Task: estimate the r2SCAN+D3(BJ) result for a two-dimensional structure of BiTe2 (#12) (3 layers thick).
Answer: ionization potential 4.62 eV

Task: estimate the PBEsol result for the (010) surface of Sn2Ge3SeTe4 (Imm2) (12.0 Å film).
Answer: ionization potential 3.91 eV

Q: What does HSE06 give for the (0 1 0) ordered ZnSe0.2Te0.8 surface (#8) (8.5 Å thick film)?
A: The ionization potential is 5.84 eV.

Task: estimate the BEEF-vdW result for the (1 1 0) beta-Ni2O7P2 surface (14.9 Å thick film) (remark: not the ground state).
Answer: ionization potential 6.97 eV

Q: What does HSE06 give for the (0 1 0) ordered In0.2Ga0.2Al0.6As surface (#8) (6.1 Å thick film)?
A: The ionization potential is 5.66 eV.

Task: estimate the r2SCAN result for the (110) surface of Rb2CdZn2O4 (C2/m) (13.1 Å film).
Answer: ionization potential 4.14 eV

Q: What does HSE06 give for the (110) surface of La2OSe2 (Cmc21) (4.0 Å film)?
A: The ionization potential is 4.90 eV.

Task: estimate the HSE12s result for a two-dimensional structure of Ga5InSe5Te (#8) (2 layers thick) (remark: doubtful).
Answer: ionization potential 5.83 eV

Task: estimate the BEEF-vdW result for a neutral Pb antisite on the Cd site (Pb_Cd) in a sheet of CdPb3SSe3 (simulation box of 32 atoms) (remark: doubtful).
Answer: ionization potential 4.77 eV

Q: What does r2SCAN give for the (0 1 0) O3PdRa2 surface (#71) (8.2 Å thick film)?
A: The ionization potential is 2.81 eV.

Task: estimate the LDA result for the (11-20) surface of Cd3HgS2Se2 (R3m) (4.2 Å film).
Answer: ionization potential 5.89 eV

Q: What does LDA give for the (0 1 0) AlGaTe3 surface (#9) (18.9 Å thick film)?
A: The ionization potential is 5.17 eV.